| formula | space group | system | method | remark | result |
|---|---|---|---|---|---|
| hexagonal FePtAs | P6̄2m | lattice parameters set to FePtP values | DFT-PBE | - | density of states within about 0.2 eV of the Fermi energy 0.809 states/eV per atom; DOS spin polarization near E_F -39.35 %; maximum spin magnetic moment on a single atom 2.448 μB |
| tetragonal Th₂Cu | I4/mcm | - | DFT (LDA) | doubtful | density of states within about 0.2 eV of the Fermi energy 1.169 states/eV per atom |